[HSE12+SOC] ScGe₂SbS₅ [No. 8]: average volume per atom = 23.8 Å^3/atom
[PET-OMAD-S (machine-learned potential)] Ba2NaIn [Fm-3m]: lowest optical-branch frequency at the BZ center (negative for an imaginary mode) = 60.26 cm⁻¹
[rigid-ion Morse (force field)] TiAl₂MgO₆ [No. 146]: isotropic shear modulus μ (Hill approximation) = 100.7 GPa, VRH-averaged elastic modulus E = 260.9 GPa, elastic stiffness coefficient c11 = 386.7 GPa, elastic stiffness coefficient c12 = 159.2 GPa, elastic stiffness coefficient c13 = 110.5 GPa, elastic stiffness coefficient c33 = 375.8 GPa
[DFT-PBEsol] InAl3P3As [Amm2]: highest Γ-point phonon frequency of the simulation cell = 425.5 cm⁻¹